Calculated properties

We ran r²SCAN on HSE06 geometries on Co(La) in hexagonal La₂O₃ (charge +1, spin 5/2, about C3v symmetry, nucleus: La with 7 O at 2.32 to 2.72 Å, 3.35 Å from the atom with the most spin, mean of 3 alike) (remark: hardly checked against measurements for such a metal; the isotropic part lacks core polarization) and found that its isotropic ¹³⁹La hyperfine coupling a is 8.21 MHz and its axial ¹³⁹La hyperfine coupling b (A∥ = a + 2b) is 2.28 MHz.